When orthorhombic YIrAl (No. 62) is calculated with r²SCAN, the mean Bader basin volume (Y) is 14.7 Å³, the mean Bader basin volume (Ir) is 33.9 Å³ and the mean Bader basin volume (Al) is 8.7 Å³. When cubic indium digermanate is calculated with r²SCAN, the mean Bader basin volume (In) is 11.5 Å³, the mean Bader basin volume (Ge) is 6.0 Å³ and the mean Bader basin volume (O) is 11.5 Å³. When cubic YMgPdGa (No. 216) is calculated with r²SCAN, the mean Bader basin volume (Y) is 15.3 Å³, the mean Bader basin volume (Mg) is 6.5 Å³, the mean Bader basin volume (Pd) is 29.0 Å³ and the mean Bader basin volume (Ga) is 27.2 Å³. We ran r2SCAN+rVV10 on monoclinic plutonium(IV) chloride (No. 13) and found that its mean Bader basin volume (Pu) is 18.3 Å³ and its mean Bader basin volume (Cl) is 32.5 Å³. We ran r²SCAN on orthorhombic Nb₂P (No. 51) and found that its mean Bader basin volume (Nb) is 15.1 Å³ and its mean Bader basin volume (P) is 17.7 Å³. We ran r²SCAN on cubic Ti₃PtAl₂C (No. 227) and found that its mean Bader basin volume (Ti) is 10.5 Å³, its mean Bader basin volume (Pt) is 32.2 Å³, its mean Bader basin volume (Al) is 9.9 Å³ and its mean Bader basin volume (C) is 14.4 Å³. When triclinic KGaSnS₄ (No. 2) is calculated with r2SCAN+rVV10, the mean Bader basin volume (K) is 23.0 Å³, the mean Bader basin volume (Ga) is 12.1 Å³, the mean Bader basin volume (Sn) is 17.9 Å³ and the mean Bader basin volume (S) is 34.0 Å³. We ran r²SCAN on tetragonal Sc₅Ni₂Sb (No. 140) and found that its mean Bader basin volume (Sc) is 13.7 Å³, its mean Bader basin volume (Ni) is 25.7 Å³ and its mean Bader basin volume (Sb) is 38.8 Å³. We ran r²SCAN on rhombohedral La₈Ir₃PdAu₄ (No. 166) and found that its mean Bader basin volume (La) is 22.8 Å³, its mean Bader basin volume (Ir) is 32.4 Å³, its mean Bader basin volume (Pd) is 30.9 Å³ and its mean Bader basin volume (Au) is 34.9 Å³. We ran r²SCAN on YAl2Sn (P4/mmm) and found that its mean Bader basin volume (Y) is 16.0 Å³, its mean Bader basin volume (Al) is 20.3 Å³ and its mean Bader basin volume (Sn) is 28.8 Å³. We ran r2SCAN+rVV10 on triclinic C₁₄H₁₇N₅OS₂Zn (No. 2) and found that its mean Bader basin volume (Zn) is 10.7 Å³, its mean Bader basin volume (C) is 9.2 Å³, its mean Bader basin volume (O) is 14.0 Å³, its mean Bader basin volume (N) is 15.4 Å³, its mean Bader basin volume (H) is 6.5 Å³ and its mean Bader basin volume (S) is 32.5 Å³. We ran r²SCAN on berlinite (aluminium orthophosphate) (No. 152) and found that its mean Bader basin volume (Al) is 3.5 Å³, its mean Bader basin volume (P) is 2.6 Å³ and its mean Bader basin volume (O) is 17.9 Å³. When orthorhombic Li₂CuF₆ (No. 58) is calculated with r²SCAN, the mean Bader basin volume (Li) is 3.0 Å³, the mean Bader basin volume (Cu) is 6.3 Å³ and the mean Bader basin volume (F) is 13.9 Å³. We ran r²SCAN on orthorhombic Sc₄GeSiC (No. 63) and found that its mean Bader basin volume (Sc) is 11.5 Å³, its mean Bader basin volume (Ge) is 35.3 Å³, its mean Bader basin volume (Si) is 35.5 Å³ and its mean Bader basin volume (C) is 15.5 Å³. We ran r²SCAN on cubic yttrium(III) fluoride (No. 221) and found that its mean Bader basin volume (Y) is 12.6 Å³ and its mean Bader basin volume (F) is 18.5 Å³. We ran r2SCAN+rVV10 on orthorhombic Ba₄AuSe₃ (No. 47) and found that its mean Bader basin volume (Ba) is 28.8 Å³, its mean Bader basin volume (Au) is 44.4 Å³ and its mean Bader basin volume (Se) is 43.2 Å³. We ran r²SCAN on Y6Ga2Al (P-62m) and found that its mean Bader basin volume (Y) is 20.8 Å³, its mean Bader basin volume (Ga) is 39.4 Å³ and its mean Bader basin volume (Al) is 40.7 Å³. We ran r²SCAN on monoclinic LiAg₃Ir₂O₆ (No. 12) and found that its mean Bader basin volume (Li) is 3.1 Å³, its mean Bader basin volume (Ag) is 18.8 Å³, its mean Bader basin volume (Ir) is 12.1 Å³ and its mean Bader basin volume (O) is 11.4 Å³. When monoclinic ZrTeSe (No. 12) is calculated with r2SCAN+rVV10, the mean Bader basin volume (Zr) is 14.1 Å³, the mean Bader basin volume (Te) is 39.5 Å³ and the mean Bader basin volume (Se) is 32.1 Å³. We ran r²SCAN on orthorhombic KLu₂CuS₄ (No. 63) and found that its mean Bader basin volume (K) is 19.2 Å³, its mean Bader basin volume (Lu) is 13.8 Å³, its mean Bader basin volume (Cu) is 13.0 Å³ and its mean Bader basin volume (S) is 28.3 Å³. We ran r²SCAN on hexagonal Tl₂TiGe₃O₉ (No. 176) and found that its mean Bader basin volume (Tl) is 28.2 Å³, its mean Bader basin volume (Ti) is 6.8 Å³, its mean Bader basin volume (Ge) is 7.7 Å³ and its mean Bader basin volume (O) is 14.8 Å³. We ran r²SCAN on trigonal Ni₂RhZn₆ (No. 164) and found that its mean Bader basin volume (Ni) is 12.8 Å³, its mean Bader basin volume (Rh) is 16.6 Å³ and its mean Bader basin volume (Zn) is 12.1 Å³. We ran r²SCAN on cubic ZrNi₄Ir (No. 216) and found that its mean Bader basin volume (Zr) is 11.9 Å³, its mean Bader basin volume (Ni) is 11.1 Å³ and its mean Bader basin volume (Ir) is 19.1 Å³. We ran r²SCAN on orthorhombic Sc₂PdGa₃ (No. 69) and found that its mean Bader basin volume (Sc) is 11.5 Å³, its mean Bader basin volume (Pd) is 23.0 Å³ and its mean Bader basin volume (Ga) is 19.6 Å³. When Ba3Ag4Zn2 (C2/m) is calculated with r²SCAN, the mean Bader basin volume (Ba) is 29.5 Å³, the mean Bader basin volume (Ag) is 31.0 Å³ and the mean Bader basin volume (Zn) is 25.5 Å³. We ran r²SCAN on orthorhombic Ir₅Ga₂Si (No. 55) and found that its mean Bader basin volume (Ir) is 16.9 Å³, its mean Bader basin volume (Ga) is 9.3 Å³ and its mean Bader basin volume (Si) is 7.3 Å³. When tetragonal La₂Pd₅Ge (No. 107) is calculated with r²SCAN, the mean Bader basin volume (La) is 20.3 Å³, the mean Bader basin volume (Pd) is 20.4 Å³ and the mean Bader basin volume (Ge) is 19.5 Å³. We ran r²SCAN on Sr2AgAu4Ga3 (P-4m2) and found that its mean Bader basin volume (Sr) is 19.1 Å³, its mean Bader basin volume (Ag) is 20.8 Å³, its mean Bader basin volume (Au) is 26.9 Å³ and its mean Bader basin volume (Ga) is 17.2 Å³. When trigonal AcCrTeO₆ (No. 149) is calculated with r2SCAN+U, the mean Bader basin volume (Cr) is 7.8 Å³, the mean Bader basin volume (Ac) is 22.6 Å³, the mean Bader basin volume (Te) is 8.5 Å³ and the mean Bader basin volume (O) is 14.6 Å³. We ran r²SCAN on monoclinic Ba₂(O₂)F₂ (No. 14) and found that its mean Bader basin volume (Ba) is 24.7 Å³, its mean Bader basin volume (O) is 16.1 Å³ and its mean Bader basin volume (F) is 15.6 Å³. We ran r2SCAN+rVV10 on monoclinic gallium monotelluride and found that its mean Bader basin volume (Ga) is 19.2 Å³ and its mean Bader basin volume (Te) is 41.7 Å³. We ran r2SCAN+rVV10 on La10Ge3Se7 (C2/m) and found that its mean Bader basin volume (La) is 23.6 Å³, its mean Bader basin volume (Ge) is 36.4 Å³ and its mean Bader basin volume (Se) is 33.5 Å³.